We ran DFT (PBE) on SnSi5C6 (space group Cm) (-0.75% [001] uniaxial strain) and found that its conduction-band effective mass is 0.41 m_0.